crystal	symmetry	case	method	remark	result
Sc3Y2GaN6	P-6m2	-	OFR2	-	ΔH$_{f}$ -1.61 eV per atom
tetragonal Zn$_{2}$PBr	I-42d	-	PBEsol+U	-	m$_{e}$* 0.16 m0
monoclinic CdCu$_{2}$SiSeTe$_{3}$	Cm	[100] axis strained uniaxially by -3%	hybrid DFT (HSE06)	-	calculated E$_{g}$ (direct) 1.288 eV; total energy per atom referenced to zero strain 5.029 meV per atom; uniaxial tensile stress (negative in compression) -2.005 GPa
monoclinic Hg$_{2}$PbS$_{3}$	Cc	-	DFT (LDA)	-	directional harmonic mean hole mass ⟨1/m$_{h}$*⟩⁻¹ 0.966 m0
monoclinic Sr$_{4}$As$_{2}$ClBr	P2/m	(100) biaxial strain, ε$_{∥}$ = +2%, ε$_{⊥}$ = 0	EV93	-	relative permittivity ε$_{r}$ (electronic contribution, averaged over directions) 5.017; directionally averaged long-wavelength refractive index 2.240
In₄AlGaN₆	Pm	+2% [100] uniaxial strain	DFT (r2SCAN)	-	min. optical phonon freq. at Γ (imag. as negative) 77.76 cm^-1
hexagonal ordered Cd$_{0.5}$Hg$_{0.5}$O	P6$_{3}$/mmc	-	DFT (r2SCAN)	doubtful	low-frequency dielectric constant 8.4
cubic RuHfTe	F-43m	-	HSE12	-	calculated E$_{g}$ (direct) 1.004 eV
orthorhombic LuLa$_{3}$S$_{4}$F$_{4}$	Imm2	-	DFT (r2SCAN)	-	directional harmonic mean hole mass ⟨1/m$_{h}$*⟩⁻¹ 0.562 m0; ω$_{max}$(Γ) of the simulation cell 394.3 cm^-1; enthalpy of mixing ΔH$_{mix}$ from the P63/mmc end members LaSF and LuSF 23.32 meV per atom
K3Zn2F7	I4/mmm	+2.4% biaxial strain in the (100) plane	hybrid DFT (HSE06)	-	calculated E$_{g}$ (direct) 7.759 eV
hexagonal Ag$_{3}$Ti	P6$_{3}$/mmc	biaxially strained by +1% in the (0001) plane	optB88-vdW	-	calculated bandgap 0.00 eV
orthorhombic TaTi$_{2}$Ge$_{3}$	Pmmm	-	DFT (PBEsol)	-	average DOS within approximately ±0.2 eV of the Fermi level 0.700 states/eV per atom; (ρλ)_avg over directions 8.967 10⁻¹⁶ Ω m²